Computed values

crystal & symmetry & case & method & remark & result \\
\hline
CuAlCr$_{4}$S$_{8}$ & #216 & ε$_{biax}$ = +1.5% in the (001) plane & DFT-LDA & - & total magnetic moment per atom 0.85 μB per atom \\
Ag$_{2}$PdSn & #156 & - & WC & doubtful & N(E) within ~0.2 eV of E$_{F}$ 0.383 states/eV per atom \\
ZrWSi & #156 & - & GGA-PBE & - & density 9.173 g/cm3; nearest-neighbor distance averaged over all atoms 2.559 Å; lattice constant a 3.366 Å; length of lattice vector c 5.594 Å; Si-site bond length averaged over the 6 nearest neighbours 2.597 Å \\
Y$_{5}$GaN$_{6}$ & #187 & - & PET-OMAD-S (machine-learned potential) & - & G$_{H}$ 43.54 GPa; E$_{VRH}$ 117.8 GPa; Poisson's ratio ν$_{H}$ in the Hill approximation 0.352 \\